Calculated properties

Crystal & Space group & System & Method & Remark & Result \\
\hline
trigonal In₂BN₂Sb & P3m1, no. 156 & - & DFT (r2SCAN) & doubtful: it includes the strain energy of another functional's geometry & E_form 0.20 eV/atom \\
Pd5GaP & P4/mmm & - & DFT (r2SCAN) & - & incompressibility 181 GPa \\
trigonal Pt₃SnZrSe₁₀ & P3m1, no. 156 & -0.8% (0001) biaxial strain & r²SCAN+D3(BJ) & - & electronic density of states near the Fermi level (within about 0.4 eV) 0.116 states/eV per atom; strain energy Es 1.494 meV atom⁻¹; ⟨σ∥⟩ (tension positive) -1.325 GPa \\
tetragonal TiHfPb₂O₆ & P4/mmm, no. 123 & ordering with P4/mmm symmetry, 33% of pairs unlike & PBEsol+U & doubtful: it includes the strain energy of another functional's geometry & energy relative to the ordered Fm3̄m structure 12.67 meV atom⁻¹ \\
Ti5IrGa2 & I4/mmm & - & DFT-PBEsol & - & incompressibility 153 GPa \\
monoclinic SnSeO₅ & C2/c, no. 15 & - & LAK & doubtful & directionally averaged hole effective mass (harmonic mean) 3.155 m₀ \\
monoclinic SnHgCu₂S₃Te & Cm, no. 8 & +3.6% [001]/[010] shear strain & hybrid DFT (HSE06) & doubtful & theoretical band gap 0.51 eV \\
Cd3Hg2ZnTe6 & P3m1 & - & DFT-PBEsol & without LO-TO splitting & top zone-centre optical mode 180 cm-1 \\